Calculated properties

| compound | case | functional | remark | longest C-F bond length within the adsorbate [Å] |
|---|---|---|---|---|
| Ir(hfac)(CO)2 adsorbed on Ir(111) precovered with 5.6 NH per nm² | 1.61 nm² cell, hfac: hexafluoroacetylacetonate | rev-vdW-DF2 | the layer rearranges into a lower form than its reference; the layer has a lower arrangement that the search missed; the search may have missed a lower arrangement of the layer | 1.36 |